Simulation summary

Calculations on the band of the O-H stretch of weakly hydrogen-bonded OH bonded to Si (the higher in wavenumber of 2 such; one mode per cell) at the reacting site before the step O-H* + Ir(MeCp)(chd) → O-Ir(chd)* + MeCpH (chd = 1,3-cyclohexadiene) on Q³ α-cristobalite SiO2(101) surface (4.9 SiOH nm⁻²) (1.6 nm² surface cell) with DFT-PBEsol (remark: such values missed their lab check in r2SCAN+rVV10) yield a harm. freq. of 3589 cm^-1. With HSE06 ΔSCF on r2SCAN+rVV10 geometries, we obtain for a Cl atom (bonded to Zr, and to Hf of the surface) of intact adsorbed ZrCl4 on fluorinated (-111) facet of m-HfO2 (θ_F = 18.3 nm⁻²) (surface concentration Γ = 0.76 nm⁻²) (remark: its lab check passed, but had no case like this; the surface is metastable, as it has a lower form; partly dissociated, with a bond stretched by over 18%) an E_B(Cl 2p3/2) (adsorbate-free surface E_vac = 0, calibrated to one experimental line) of 204.83 eV.